DFT results

At the PET-MAD-S 1.6 (machine-learned potential) level, BaMoN2 [P4/nmm] shows a volume of 16.6 Å³/atom.
According to LC-ωPBE, magnesium telluride (MgTe) [R3m] (at 1 GPa) has a computed band gap of 7.98 eV. In experiments on MgTe (zincblende, F-43m) at ambient pressure, the band gap is 3.4 eV (direct, low temperature).